Sn on the C site in 4H-SiC (4H polytype, hexagonal (h) C site, charge +2, no free-carrier scattering, 1e20 defects/cm³) was studied in r²SCAN + T-matrix and Boltzmann transport (remark: this method missed its lab check on dopants that give free carriers; the defect's scattering is probably a little low; rough, as its electronic state depends on the k-points), where its lattice thermal conductivity at 300 K (perpendicular to c) equals 104 W/(m K) and its lattice thermal conductivity at 300 K (along c) equals 103 W/(m K). the gas-phase reaction Hf(NMe2)3(OSiH3) → Hf(NMe2)3 + OSiH3 was studied in CCSD(T)//PBE0-D3(BJ) (remark: not checked against measurements), where its bond dissociation enthalpy at 298 K equals 600.0 kJ/mol. Within ωB97M-V/SMD//B3LYP-D4, the first transition state in the aqueous cleavage of the Si-Ge bond of Si(OSiH3)2(GeH3)-GeH3 (a cluster model of SiGe under its native oxide) by HF2⁻ (3 further explicit waters, etchant at 1 mol/L, associative path; at this point: Si-F forms) is found to have a Si-Ge Wiberg bond order (bond to the leaving group) of 0.91, an intrinsic atomic orbital charge on the central Si of 1.14 e, an intrinsic atomic orbital charge on the leaving Ge of 0.18 e and a Si-F Wiberg bond order (forming bond) of 0.18. a single gas-phase pair of neutral Na and Ir atoms (lowest electronic state found, positive if the Ir end is positive) was studied in scalar-relativistic r²SCAN, where its dipole moment (1.2 Å apart) equals -3.78 D, its dipole moment (1.3 Å apart) equals -3.59 D, its dipole moment (1.4 Å apart) equals -3.58 D, its dipole moment (1.5 Å apart) equals -3.68 D, its dipole moment (1.6 Å apart) equals -4.88 D and its dipole moment (1.8 Å apart) equals -4.84 D. Within HSE06 hybrid DFT, Cr on the Hf site in HfZrO4 (space group P-1) (an ordered alloy) is found to have a distance from the Cr atom to its nearest neighbour, O (charge +2) of 1.62 Å, a displacement of the Cr atom from the lattice site (charge +2) of 0.27 Å, a distance from the Cr atom to its nearest neighbour, O (charge +1) of 1.62 Å, a displacement of the Cr atom from the lattice site (charge +1) of 0.29 Å, a distance from the Cr atom to its nearest neighbour, O (charge 0) of 1.80 Å and a displacement of the Cr atom from the lattice site (charge 0) of 0.29 Å. Interstitial N in beta-Ga2O3 (space group C2/m) (net spin 2 μB at charge +1 and 1 μB at charge 0, in a metastable form at charge +1) was studied in DD-r²SCAN (remark: the host also self-traps holes; such values missed their lab check), where its vertical emission energy if radiative (hole capture at charge 0) equals 1.41 eV and its vertical photoionization energy (hole release from charge +1) equals 4.46 eV. Within HSE06 (relaxed in HSE06) + transition-state theory with r²SCAN prefactors, interstitial hydrogen in amorphous indium gallium zinc oxide (In:Ga:Zn = 4:1:1) (174-atom sample no. 2) (remark: a learned potential made the glass; the activation energy is too high, to judge by measurements) is found to have an activation energy of the defect's diffusivity (charge +1, 100 to 400 °C) of 1.23 eV and a log10 of the diffusivity's Arrhenius prefactor in cm²/s (charge +1, 100 to 400 °C) of -1.7. Interstitial Br in TiSi2 (space group Fddd) (most stable site, Br takes a site of Si and pushes that atom out, Br next to 5 Ti and 10 Si, host Si displaced off the lattice sites, Br taken from HBr with release of H2) was studied in r²SCAN+rVV10 on rescaled r²SCAN geometries (remark: not checked against measurements), where its solution energy (without zero-point energy) equals 4.33 eV and its solution energy (with zero-point energy from r2SCAN) equals 4.33 eV. the displacement of H2O from [ZrF5(H2O)]⁻ by F⁻ to form [ZrF6]²⁻ in water was studied in LC-ωPBE-D3(BJ)/SMD//B3LYP-D4 with no outer waters (remark: the same calculation in ωB97M-V/SMD missed its lab check; the method's mean absolute error on like measurements is 8.8 log units), where its log10 of the binding constant at 25 °C equals 15.7. Within PBE0-D3(BJ)//ωB97X-D3(BJ), the reaction BCl(NH2)2(g) + e⁻ → BCl(NH2)⁺(g) + NH2(g) + 2e⁻ (remark: not checked against measurements) is found to have a thermochemical threshold energy at 0 K of 12.29 eV. the reaction CH3CO* → CH3C* + O* on Al/Co-terminated CoAl(110) was studied in rev-vdW-DF2, where its C-O distance in the transition state (breaking bond) equals 1.72 Å, its magnitude of the transition state's imaginary frequency (rigid slab) equals 442 cm-1, its net Bader charge on the adsorbate in the transition state equals -1.49 e and its zero-point correction to the forward barrier equals -0.05 eV. Within harmonic transition-state theory on r²SCAN+rVV10//rev-vdW-DF2, the dissociation step PO(a) → O(a) + P(a) on Ni2Si(100) (δ phase, Ni termination, b < a < c) (remark: the same calculation in rev-vdW-DF2 missed its lab check on barriers) is found to have a log10 of the forward rate constant in s⁻¹ (200 °C) of 11.9, a log10 of the forward rate constant in s⁻¹ (300 °C) of 12.0 and a log10 of the forward rate constant in s⁻¹ (400 °C) of 12.1. Within r²SCAN+rVV10, AlN:Ca,Zr (4.17 and 4.17 cat%, respectively), layered hexagonal structure with the layers fixed flat (stress-free, one quasi-random Al44Ca2Zr2N48 cell) (remark: not checked against measurements) is found to have an energy relative to the wurtzite phase of 198.7 meV per formula unit. An O atom (bonded to 3 In; 3.01 Å from the defect) at interstitial H (charge +1; as a hydroxyl; nearest metals In at 2.5 Å, In at 2.6 Å, In at 2.8 Å, In at 2.9 Å and In at 2.9 Å) in amorphous In-Ga oxide (In:Ga = 3:1) was studied in LAK on r²SCAN geometries (remark: such values missed their lab check; a learned potential made the glass), where its quadrupole coupling C_Q of ¹⁷O equals 4.83 MHz. the gas-phase reaction AsCl2(NCO) → AsCl2 + NCO was studied in CCSD(T)//PBE0-D3(BJ) (remark: not checked against measurements), where its bond dissociation enthalpy at 298 K equals 311.6 kJ/mol. Be on C's site in C (space group Fd-3m) (net spin 2 μB at charge 0 and 1 μB at charge -1) was studied in DD-r²SCAN (remark: the spin is unsure), where its mass-weighted displacement ΔQ between the charge states (0/-1) equals 0.44 amu^½ Å and its largest displacement of an atom between the charge states (0/-1) equals 0.09 Å.